According to DFT (r2SCAN), V3PdCu in I4mm, tetragonal has a nearest neighbours (V–Cu) of 2.56 Å, a nearest neighbours (V–V) of 2.57 Å and a nearest neighbours (Pd–Cu) of 2.61 Å.
According to DFT (r2SCAN), PdPt2In2 in C2/c, monoclinic has a nearest neighbours (Pd–In) of 2.74 Å and a nearest neighbours (Pt–Pt) of 2.75 Å.
According to r2SCAN+rVV10, C4H10N4O2 in C2/c has a nearest neighbours (C–H) of 1.09 Å, a nearest neighbours (O–N) of 1.24 Å and a nearest neighbours (N–N) of 1.31 Å.
According to DFT (r2SCAN), Th5Os2Au2 in Cmce has a nearest neighbours (Th–Os) of 2.92 Å and a nearest neighbours (Th–Au) of 3.13 Å.
At the r2SCAN+U level, Rb2MnU3O11 in R-3c, rhombohedral shows a nearest neighbours (U–O) of 1.91 Å, a nearest neighbours (Mn–O) of 2.20 Å and a nearest neighbours (Rb–O) of 2.86 Å.
According to r2SCAN+rVV10, Y8Ge3Te4S in R-3m, rhombohedral has a nearest neighbours (Y–Ge) of 2.85 Å, a nearest neighbours (Y–S) of 2.88 Å and a nearest neighbours (Y–Te) of 3.11 Å.
According to DFT (r2SCAN), Y3ZrPd12 in P4/mmm has a nearest neighbours (Pd–Pd) of 2.80 Å, a nearest neighbours (Zr–Pd) of 2.80 Å and a nearest neighbours (Y–Pd) of 2.88 Å.
According to r2SCAN+U, NaTiCl2F2 in C2/c, monoclinic has a nearest neighbours (Ti–F) of 1.88 Å, a nearest neighbours (Na–F) of 2.26 Å and a nearest neighbours (Ti–Cl) of 2.50 Å.
According to DFT (r2SCAN), CuAgZn6 in P4/mmm, tetragonal has a nearest neighbours (Cu–Zn) of 2.54 Å, a nearest neighbours (Zn–Zn) of 2.63 Å and a nearest neighbours (Ag–Zn) of 2.72 Å.
According to DFT (r2SCAN), Fe2Pt6Au in C2/m, monoclinic has a nearest neighbours (Fe–Pt) of 2.69 Å and a nearest neighbours (Pt–Au) of 2.75 Å.
According to DFT (r2SCAN), Rb2CdPuO6 in Fm-3m has a nearest neighbours (Pu–O) of 1.97 Å, a nearest neighbours (Cd–O) of 2.28 Å and a nearest neighbours (Rb–O) of 3.01 Å.
According to r2SCAN+rVV10, RbTl2AsBr6 in R-3, rhombohedral has a nearest neighbours (As–Br) of 2.65 Å, a nearest neighbours (Tl–Br) of 3.31 Å and a nearest neighbours (Rb–Br) of 3.32 Å.